According to MACE-MPA-0 (machine-learned potential), tetragonal Y4ScCu5 (P4/mmm, tetragonal) has a lowest optical phonon at the zone centre (negative if imaginary) of 47.67 cm⁻¹.
At the PBEsol level, CaLa2Te3 (P-3m1) shows a lowest optical phonon at the zone centre (negative if imaginary) of 73.54 cm⁻¹.
At the PBEsol level, tetragonal KNa2CrO4 (I-42m, tetragonal) shows a lowest optical phonon at the zone centre (negative if imaginary) of 108.9 cm⁻¹.
According to PBEsol, monoclinic Sc2Ag2SnS6 (C2/m, monoclinic) has a lowest optical phonon at the zone centre (negative if imaginary) of 44.67 cm⁻¹.
According to PBEsol, orthorhombic VNi5 (Cmmm, orthorhombic) has a lowest optical phonon at the zone centre (negative if imaginary) of 182.9 cm⁻¹.
According to PBEsol, rhombohedral Nb6Cu7 (R-3m, rhombohedral) has a lowest optical phonon at the zone centre (negative if imaginary) of 91.30 cm⁻¹.
At the PET-OMat-S (machine-learned potential) level, orthorhombic V3C2 (Cmcm, orthorhombic) shows a lowest optical phonon at the zone centre (negative if imaginary) of 179.0 cm⁻¹.
At the PBEsol level, tetragonal La5Ga4Al (P4/mmm, tetragonal) shows a lowest optical phonon at the zone centre (negative if imaginary) of 44.13 cm⁻¹.
At the PET-MAD-S 1.6+D3(BJ) (machine-learned potential) level, cubic Ba2AuP (Fm-3m, cubic) shows a lowest optical phonon at the zone centre (negative if imaginary) of 69.44 cm⁻¹.
According to PBEsol, tetragonal CaPtAuAl2 (P4/nmm, tetragonal) has a lowest optical phonon at the zone centre (negative if imaginary) of 46.80 cm⁻¹.
According to PBEsol, cubic PdPS (P2_13, cubic) has a lowest optical phonon at the zone centre (negative if imaginary) of 115.6 cm⁻¹.
At the SevenNet-l3i5 (machine-learned potential) level, tetragonal FeCo2Pt5Ni2 (P4/mmm, tetragonal) shows a lowest optical phonon at the zone centre (negative if imaginary) of 47.33 cm⁻¹.